Calculated properties

We ran r²SCAN on nitrogen interstitial close to the amorphous HfO<sub>2</sub>/amorphous InGaZn<sub>4</sub>O<sub>7</sub> interface (0.6 Å into the amorphous HfO2 from interface 2, bonded to 3 O at charge +5, bonded to 1 Hf + 1 In + 1 O + 1 Zn at charge -1) (remark: one site in one model; one charge is only metastable; includes a wider rearrangement of the stack; the defect moves or rebonds away from this site; not converged with the cell's size; the same calculation in HSE06 missed its lab check) and found that its (0/-1) charge transition level above the a-InGaZn<sub>4</sub>O<sub>7</sub> VBM is 1.48 eV.
When near-interface C_O in an a-Al<sub>2</sub>O<sub>3</sub>/a-InGaZn<sub>4</sub>O<sub>7</sub> stack (6.6 Å into the amorphous InGaZn4O7 from interface 1) is calculated with HISS (remark: one site in one model; one charge is only metastable; the glass itself may hold the carrier; includes a wider rearrangement of the stack; an unsure charge correction; the same calculation in HSE06 missed its lab check), the (+4/+3) charge transition level above the a-InGaZn<sub>4</sub>O<sub>7</sub> VBM is 3.49 eV.